Computed values

rhombohedral LaNi2Al [R-3m] was studied in r2SCAN meta-GGA, where its ρλ along the worst axis equals 17.1 ×10⁻¹⁶ Ω m².
Within r2SCAN meta-GGA, HgThF6 [Fm-3m] is found to have an electron band mass of 1.20 mₑ.
Within r2SCAN meta-GGA, orthorhombic Mg3Ga2Al2 [Immm] is found to have an average atomic basin volume of magnesium from Bader analysis of 7.1 Å^3, an average atomic basin volume of gallium from Bader analysis of 32.5 Å^3 and an average atomic basin volume of aluminum from Bader analysis of 22.0 Å^3.
Within r2SCAN meta-GGA, monoclinic SrAuZn [C2/m] is found to have an electronic density of states N(E_F) with SO coupling of 0.48 per eV per atom.
Within r2SCAN+U, triclinic Bi2NiOsO8 [P-1] is found to have an absolute value of the nuclear quadrupole coupling constant of nickel of 34.1 MHz and a highest-frequency Ni NQR line of 17.2 MHz.
Within r2SCAN meta-GGA, monoclinic La2ScZrAs4 [P2/m] (remark: metallic, and in good metals electrons carry most of the heat) is found to have a bulk-to-shear modulus ratio of 1.63, a v_l of 5.13 km s⁻¹, a transverse sound velocity of 2.98 km s⁻¹, an average sound speed v_avg of 3.31 km s⁻¹, a θ_Debye of 339 K and a theoretical minimum κ_L of 0.73 W m-1 K-1.
Hf2TiCu4Si4 [Immm] was studied in r2SCAN meta-GGA, where its CIE L* equals 76, its CIELAB a* (+ red, − green) equals 1, its CIELAB b* equals 0.00 and its C* (CIELAB color) equals 1.
Within r2SCAN meta-GGA, NdPdSb2 [P4/nmm] is found to have a Sb 5p PDOS per atom integrated over occupied states of 3.4 and a centroid of the occupied Sb 5p PDOS (E_F = 0) of -2.94 eV.
monoclinic C2H3ON5 [P21/m] was studied in HSE06 hybrid DFT, where its calculated direct band gap equals 5.25 eV and its calculated band gap in the presence of spin-orbit coupling equals 5.22 eV.
Within r2SCAN meta-GGA, triclinic Fe2Rh5Ir5 [P-1] is found to have an average atomic basin volume of iron from Bader analysis of 9.6 Å^3, an average atomic basin volume of rhodium from Bader analysis of 13.7 Å^3 and an average atomic basin volume of iridium from Bader analysis of 15.5 Å^3.
Within r2SCAN meta-GGA, hexagonal Sc3RuGa3Ge2 [P-62m] is found to have a scandium 3d density of states at the Fermi energy per eV per scandium atom of 0.44, a ruthenium 4d density of states at the Fermi energy per eV per ruthenium atom of 0.21, a gallium 4s density of states at the Fermi energy per eV per gallium atom of 0.018, a gallium 4p density of states at the Fermi energy per eV per gallium atom of 0.10, a germanium 4s density of states at the Fermi energy per eV per germanium atom of 0.005 and a germanium 4p density of states at the Fermi energy per eV per germanium atom of 0.089.
Within r2SCAN+U, triclinic Mn3Cr2Nb(PO4)6 [P1] is found to have a bulk-to-shear modulus ratio of 2.54, a v_l of 7.22 km s⁻¹, a transverse sound velocity of 3.67 km s⁻¹, an average sound speed v_avg of 4.12 km s⁻¹, a θ_Debye of 533 K and a theoretical minimum κ_L of 1.5 W m-1 K-1.
Cs2Pu(PO4)2 [P-3m1] was studied in r2SCAN meta-GGA, where its conduction-band effective mass parallel to the ab plane equals 16 mₑ.
orthorhombic YAgSnS3 [Pnma] was studied in HSE06 hybrid DFT, where its calculated VBM–CBM gap equals 2.28 eV.
Fr3FeH6 [Fm-3m] was studied in r2SCAN meta-GGA, where its formation energy equals -0.12 eV atom⁻¹.
Within HSE06 hybrid DFT, monoclinic Li3Fe2RhO6 [C2/m] is found to have a maximum absolute local magnetic moment on Fe (atomic-sphere integration) of 4.04 Bohr magnetons and a maximum absolute local magnetic moment on O (atomic-sphere integration) of 0.22 Bohr magnetons.